Calculated properties

compound  space group  method  B0 [GPa]
In4PAsSb2  R3m  GGA-PBEsol  50